First-principles data

- Y2IrAuIn4 (No. 38), iridium-193 Mössbauer spectra: r2SCAN Mössbauer quadrupole splitting of iridium 1.90 mm/s, principal component of the electric field gradient at the iridium site 12.3 ×10²¹ V/m², EFG asymmetry parameter η at the Ir site 0.00
- magnesium boron nitride (No. 194), O incorporated on the N sublattice (O_N), 2c site (1/3, 2/3, 0.25), most favorable growth conditions for the defect: r²SCAN with HSE06 band edges charge-state 0 formation energy (EF at the VB maximum) 0.82 eV
- barium squarate (No. 140), for T = 600 K: r2SCAN anharmonic phonon linewidth as a percentage of phonon frequency (weighted by heat capacity) 4.1
- YZnPO (No. 166), N incorporated on the O sublattice (N_O), growth conditions most conducive to defect formation: r²SCAN with HSE06 band edges formation energy (EF = Eg/2) -0.08 eV